r²SCAN predicts that the S-Ti pair (S_O–Ti_Hf) in monoclinic HfO2 [P21/c] (charge +2, on the O site with 3 Hf at 2.04 to 2.14 Å) (remark: such values missed their lab check, which had only other elements) has a Hf 4f binding energy shift relative to defect-free bulk in the initial-state approximation (single atom 2.8 Å from the defect centre) of 0.59 eV, a Hf 4f binding energy shift relative to defect-free bulk in the initial-state approximation (single atom 3.0 Å from the defect centre) of 0.53 eV, a Hf 4f binding energy shift relative to defect-free bulk in the initial-state approximation (single atom 3.6 Å from the defect centre) of 0.42 eV and a Hf 4f binding energy shift relative to defect-free bulk in the initial-state approximation (single atom 3.9 Å from the defect centre) of 0.60 eV.